With DD-RSH-CAM, we obtain for interstitial Ni in B-Nb2O5 (C2/c) a d$_{min}$(Ni–O), q = +4 of 1.98 angstrom, a d$_{min}$(Ni–O), q = +3 of 1.91 angstrom, a d$_{min}$(Ni–O), q = +2 of 1.99 angstrom, a d$_{min}$(Ni–O), q = +1 of 1.97 angstrom and a d$_{min}$(Ni–O), q = 0 of 1.98 angstrom.
With DD-RSH-CAM, we obtain for a Ni interstitial (Ni$_\text{i}$) in zircon-type ZrSiO$_{4}$ a d$_{min}$(Ni–O), q = +3 of 1.80 angstrom, a d$_{min}$(Ni–O), q = +2 of 1.92 angstrom, a d$_{min}$(Ni–O), q = +1 of 1.91 angstrom, a d$_{min}$(Ni–O), q = -1 of 1.97 angstrom and a d$_{min}$(Ni–O), q = -2 of 1.96 angstrom.